Simulation summary

At the rev-vdW-DF2//r²SCAN+rVV10 level, the reaction O-H* + Hf(NMe2)4 → O-Hf(NMe2)3* + HNMe2 (Hf(NMe2)4 = tetrakis(dimethylamido)hafnium) at a full inhibitor layer of aniline (bound by aniline + OH* → C6H6N* + H2O; 4.3 per nm²) on amorphous InGaZnO4 with 6.9×10¹⁴ OH/cm² (in-plane cell area 1.16 nm²) (remark: not checked against measurements; may be too low, as electrons probably enter the slab's coarsely sampled conduction band; one patch of a glass that a learned potential made; the slab has a lower form) shows a reaction energy to the adsorbed products, relative to the separated reactants of 2.05 eV and a ΔE, separated reactants → separated products of 1.37 eV.

At the RPBE//rev-vdW-DF2 level, conversion of the ring species cyclo[C(CHCH2)CHCHCHCH]* to cyclo[C(CHCH)CHCHCHCH]* with release of H* onto Ni(111) (remark: not checked against measurements) shows a reaction energy relative to isolated adsorbed species, without coadsorbate interactions of 0.09 eV.